Computed values

optB88-vdW//rev-vdW-DF2 gives the reaction Cu(Me-amd)* → Cu* + Me-amd* on Cu(111) (Me-amd: N,N'-dimethylacetamidinate) (remark: the same calculation in rev-vdW-DF2 missed its lab check; the saddle has no imaginary mode on a rigid slab) an energy barrier for the surface reaction from the adsorbed initial state of 0.13 eV and an apparent activation barrier, referenced to the gas-phase reactant of -2.96 eV.
rev-vdW-DF2 gives the reaction cyclo[CH(SiI3)CHCHCHCH]* → cyclo[CH(SiI2)CHCHCHCH]* + I* on Co/Si-terminated CoSi(100) (remark: this method missed its lab check; the barrier may be too low, as DFT didn't follow the whole path) an energy barrier for the surface reaction from the adsorbed initial state of 0.19 eV and an apparent activation barrier, referenced to the gas-phase reactant of -2.14 eV.
rev-vdW-DF2 predicts that the reaction Mo(PhEt)2* → Mo(cyclo[C(CHCH3)CHCHCHCHCH])(PhEt)* + H* on Mo(110) precovered with 1.1 PhEt per nm² (1.75 nm² cell, PhEt: ethylbenzene) (remark: this method missed its lab check on clean surfaces' barriers) has an energy barrier for the surface reaction from the adsorbed initial state of 0.22 eV and a transition-state energy relative to that on the clean surface, both referenced to the gas phase of 0.25 eV.
r2SCAN+rVV10//rev-vdW-DF2 predicts that the reaction Ru(cymene)(tmm)* → Ru(CH2C(CH)CH2)(cymene)* + H* on Ru(0001) (cymene: p-cymene, tmm: trimethylenemethane) (remark: the same calculation in rev-vdW-DF2 missed its lab check; the path may rise further; only an estimate, as no saddle converged) has an energy barrier for the surface reaction from the adsorbed initial state of 0.63 eV and an apparent activation barrier, referenced to the gas-phase reactant of -1.65 eV.
r2SCAN+rVV10//rev-vdW-DF2 gives the elementary step SiBrN(CH₃)₂* + * → SiN(CH₃)₂* + Br* on C54-TiSi₂(111) with Si termination (remark: the same calculation in rev-vdW-DF2 missed its lab check) an energy barrier for the surface reaction from the adsorbed initial state of 0.56 eV.
r2SCAN+rVV10//rev-vdW-DF2 predicts that the splitting of adsorbed SiF₂N(CH₃)₂ into adsorbed SiFN(CH₃)₂ and one fluorine adatom on the silicon-terminated (101̄1) plane of hexagonal MoSi₂ (remark: the same calculation in rev-vdW-DF2 missed its lab check; the surface itself rearranges; the barrier may be too low, as DFT didn't follow the whole path) has an energy barrier for the surface reaction from the adsorbed initial state of 0.83 eV.
optB88-vdW//rev-vdW-DF2 gives the reaction Ir(cyclo[C(CH2)CHCHCHCH])(cod)* → Ir(cod)* + cyclo[C(CH2)CHCHCHCH]* on Ir(111) (cod: 1,5-cyclooctadiene) (remark: the same calculation in rev-vdW-DF2 missed its lab check) an energy barrier for the surface reaction from the adsorbed initial state of 0.41 eV.
RPBE//rev-vdW-DF2 predicts that the reaction cyclo[CH(SiI)CHCHCHCH]* → cyclo[CH(Si)CHCHCHCH]* + I* on Si-terminated NbSi2(10-12) has an energy barrier for the surface reaction from the adsorbed initial state of 0.19 eV.
RPBE//rev-vdW-DF2 gives the reaction H2O* → OH* + H* on Si-terminated IrSi(011) (axes b < a < c) an energy barrier for the surface reaction from the adsorbed initial state of 0.28 eV and an apparent activation barrier, referenced to the gas-phase reactant of -0.05 eV.
r2SCAN+rVV10//rev-vdW-DF2 gives surface decomposition of Al(CH₃)₂BrCl* to Al(CH₃)₂Cl* + Br* on the Al termination of Al₃Ta(110) (remark: the same calculation in rev-vdW-DF2 missed its lab check) an energy barrier for the surface reaction from the adsorbed initial state of 0.63 eV.
r2SCAN+rVV10//rev-vdW-DF2 predicts that the HCl(a) → Cl(a) + H(a) dissociation step on the Al/Rh-terminated RhAl(110) facet (remark: the same calculation in rev-vdW-DF2 missed its lab check; the top lies below the separated reactants or products) has an energy barrier for the surface reaction from the adsorbed initial state of -0.02 eV and an apparent activation barrier, referenced to the gas-phase reactant of -0.28 eV.
rev-vdW-DF2 gives Al(C₂H₅)₃* → Al(C₂H₅)₂* + C₂H₅* on I-precovered, Al-terminated Al₃Ti(110) (6.4 I/nm²) (surface cell area 1.4 nm²) (remark: this method missed its lab check on clean surfaces' barriers; the barrier may be too high, as the path starts above the reactants' lowest state) an energy barrier for the surface reaction from the adsorbed initial state of 1.88 eV and an apparent activation barrier, referenced to the gas-phase reactant of 1.14 eV.
rev-vdW-DF2 predicts that the dissociation of adsorbed CH₂CHCH into adsorbed CHCHCH and H on Ni(111) (remark: this method missed its lab check) has an energy barrier for the surface reaction from the adsorbed initial state of 0.45 eV.
RPBE//rev-vdW-DF2 predicts that CCC* dissociation to C2* + C* on MnP-type RhSi(011) (Si termination, b < a < c setting) has an energy barrier for the surface reaction from the adsorbed initial state of 2.21 eV.
RPBE//rev-vdW-DF2 predicts that the reaction CH3C(O)CHCCH2* → CH3CCHCCH2* + O* on Al/Sc-terminated Al3Sc(111) has an energy barrier for the surface reaction from the adsorbed initial state of 0.74 eV and an apparent activation barrier, referenced to the gas-phase reactant of -1.03 eV.
rev-vdW-DF2 gives CCHCHCHCO* → CCHCHCHC* + O* on Rh(111) precovered with 7.9 O/nm² (surface cell area 1.01 nm²) (remark: this method missed its lab check on clean surfaces' barriers; the layer rearranges into a higher form than its reference, and a lower one may exist; the barrier may be too high, as the path starts above the reactants' lowest state; the search may have missed a lower arrangement of the layer) an energy barrier for the surface reaction from the adsorbed initial state of 2.04 eV and an ETS − E(separately adsorbed products) of 1.33 eV.